W2FeB2 (P4/mbm, #127), (201) face, terminated by B over W by DFT (r2SCAN) → work function Φ 4.9 eV
MnIr6Al5 (Cmmm, #65), (001) face, terminated by half a plane of MnAl2 over 3 Ir by DFT (r2SCAN) → work function Φ 4.1 eV
Ni3PdSi4 (P21/m, #11), (100) face, terminated by half a plane of Si over Si and Si by DFT (r2SCAN) → work function Φ 4.8 eV
Mg2CoRh5B2 (P4/mbm, #127), (100) face, terminated by Mg over Rh by DFT (r2SCAN) → work function Φ 4.2 eV
C14 Laves phase MgZn2, (0001) face, terminated by 3 Zn over Mg by DFT (r2SCAN) → work function Φ 4.6 eV
MnRh5Al4 (P4/mmm, #123), (100) face, terminated by MnAl4 over 5 Rh by DFT (r2SCAN) → work function Φ 3.5 eV
Ca2Pd2Si (Fdd2), (010) surface, ending in half a plane of Si over Ca by DFT (r2SCAN) → work function Φ 3.1 eV
Zr5TiZn4 (P4/mmm, #123), (101) face, terminated by ZrZn over ZrZn and ZrTi by DFT (r2SCAN) → work function Φ 3.9 eV
LaMg2AuGa (I4mm, #107), (101) face, terminated by Mg over Au by DFT (r2SCAN) → work function Φ 3.5 eV
Y3GaC (Pm-3m), (100) surface, ending in YGa over Y2C by DFT (r2SCAN) → work function Φ 2.9 eV
Pt2CuZn (I4/mmm, #139), (001) face, terminated by half a plane of CuZn over 2 Pt by DFT (r2SCAN) → work function Φ 4.3 eV
Nb6Ni16Si7 (Fm-3m, #225), (110) face, terminated by 2 Ni over 2 Nb by DFT (r2SCAN) → work function Φ 4.5 eV
cubic Laves phase HfFe2, (110) face, terminated by half a plane of Fe over HfFe by DFT (r2SCAN) → work function Φ 3.9 eV
Nb6InSb (Pm-3, #200), (100) face, terminated by Nb over Nb2In by DFT (r2SCAN) → work function Φ 3.7 eV
Rh3P2 (P-4m2, #115), (001) face, terminated by Rh over P by DFT (r2SCAN) → work function Φ 4.9 eV
NbFe6Al5 (Immm, #71), (011) face, terminated by half a plane of Al over Fe, Al, Fe and Al by DFT (r2SCAN) → work function Φ 4.0 eV
V3Cr3Ga2 (R32), (10-11) surface, ending in V over VCrGa by DFT (r2SCAN) → work function Φ 3.5 eV
antiperovskite Mn3CuN (Pm-3m), (100) surface, ending in MnCu over Mn2N by DFT (r2SCAN) → work function Φ 4.1 eV
Cu3AsSe3S (Cm, #8), (20-1) face, terminated by Cu over AsSe2 by DFT (r2SCAN) → work function Φ 5.5 eV
NiRh2Se4 (C2/m), (100) surface, ending in 2 Se over Rh by DFT (r2SCAN) → work function Φ 5.7 eV
SrLaCu2Si2 (P-3m1), (01-12) surface, ending in Cu over Si by DFT (r2SCAN) → work function Φ 3.5 eV
SrAu4Al8Si (P4mm, #99), (001) face, terminated by half a plane of Sr over Au by DFT (r2SCAN) → work function Φ 2.1 eV
Y3NiPt2Zn3 (P-62m, #189), (0001) face, terminated by Y3Ni over Pt2Zn3 by DFT (r2SCAN) → work function Φ 3.1 eV
Ba5SrMg4 (P4/mmm, #123), (001) face, terminated by Ba over Mg by DFT (r2SCAN) → work function Φ 2.4 eV